At the r2SCAN with semicore states level, an In atom (bonded to 6 O at 2.05 to 2.44 Å) in a-In–Ga–Zn–O with cation ratio In:Ga:Zn = 2:3:1 (quenched structure 3, no defects) (remark: such values missed their lab check, which had only other elements; a learned potential made the glass) shows a quadrupole coupling C_Q of ¹¹⁵In of 336 MHz.